compound & space group & system & functional & remark & net magnetic moment of the simulation cell (spin only) [μ_B] & highest spin moment of any atom [μ_B] \\
\hline
LaNa₂O₆I & #148 & Ba(La) center, substituted fraction x = 1/7 & DD-RSH-CAM & - & 1 & 0.066 \\
SrMnTeO6 & P312 & neutral O vacancy, 27-atom cell & r²SCAN & - & 9 & 2.715 \\
PtCl₂Br₂ & #2 & S(Br) center, substituted fraction x = 1/14 & DFT-LDA & - & 1 & 0.352 \\
AlIn₂P₂As & #156 & Zn(In) center (site 1 of 4), substituted fraction x = 1/16 & HSE & doubtful & 0.000 & 0.000 \\
AuBa₂O₂Br & #166 & S(Br) center, substituted fraction x = 1/4 & DD-RSH-CAM & - & 1 & 0.313 \\
AlWO₄ & #12 & Fe(Al) center, substituted fraction x = 1/8 & PBEsol+U & - & 3 & 3.389 \\
wurtzstannite copper zinc silicon selenide & - & Cr(Si) center, substituted fraction x = 1/4 & r²SCAN & - & 2 & 2.700 \\
orthorhombic magnesium silicon nitride & #33 & Pt(Si) center, substituted fraction x = 1/8 & HLE16 & - & 2.001 & 0.761 \\